{"compound": "KBa₂ScS₄", "space_group": "Cmmm", "method": "HSE06", "calculated bandgap energy [eV]": 2.86}
{"compound": "SrMg₂FeH₈", "space_group": "P3̄m1", "method": "HSE06", "calculated bandgap energy [eV]": 3.86}